Calculated properties

Within DD-PBE0 on HSE06 geometries, Ag on Si's site in diamond cubic Si (space group Fd-3m) (charge -2, spin 1/2, about C1 symmetry, nucleus: Si with 4 Si at 2.36 to 2.37 Å, 3.85 Å from the atom with the most spin) (remark: the isotropic part lacks core polarization) is found to have a Si-29 contact hyperfine constant of -31.2 MHz and an anisotropic ²⁹Si hyperfine constant b (A∥ = a + 2b) of -3.93 MHz.
Within DD-PBE0 on HSE06 geometries, the (O_{i}–O_{C}) defect complex in 4H-carborundum (4H polytype, charge +1, spin 1/2, on the hexagonal site of C, about Cs symmetry, nucleus: Si with 3 C at 1.87 to 1.89 Å, with the most spin) (remark: this charge is never the stable one; the isotropic part lacks core polarization) is found to have a Si-29 contact hyperfine constant of -441 MHz and an anisotropic ²⁹Si hyperfine constant b (A∥ = a + 2b) of -58.6 MHz.